First-principles data

MnCs<sub>3</sub>Cl<sub>5</sub> [I4/mcm]
functional: r2SCAN
C<sub>44</sub>: 10.77 GPa
largest atomic spin magnetic moment: 4.386 μ_B
isotropic Poisson ratio (VRH): 0.261
aggregate compressional wave velocity V<sub>P</sub>: 2.678 km s⁻¹
aggregate shear-wave velocity V<sub>S</sub>: 1.522 km s⁻¹
Debye temperature (elastic): 153.6 K

Cu<sub>3</sub>Ni<sub>3</sub>Ir [I4mm]
functional: MACE-MPA-0 (machine-learned potential)
C<sub>44</sub>: 106.2 GPa
isotropic Poisson ratio (VRH): 0.337
aggregate compressional wave velocity V<sub>P</sub>: 5.021 km s⁻¹
aggregate shear-wave velocity V<sub>S</sub>: 2.489 km s⁻¹
Debye temperature (elastic): 363.5 K

sodium bifluoride (NaHF<sub>2</sub>) [R-3m]
functional: SevenNet-0 (machine-learned potential)
C<sub>44</sub>: 6.47 GPa
isotropic Poisson ratio (VRH): 0.354
aggregate compressional wave velocity V<sub>P</sub>: 4.787 km s⁻¹
aggregate shear-wave velocity V<sub>S</sub>: 2.275 km s⁻¹
Debye temperature (elastic): 329.9 K

Zr<sub>6</sub>C<sub>2</sub>N [P-31m]
functional: SevenNet-0 (machine-learned potential)
remark: doubtful: the cell is unstable against strain in DFT
C<sub>44</sub>: 37.25 GPa
isotropic Poisson ratio (VRH): 0.342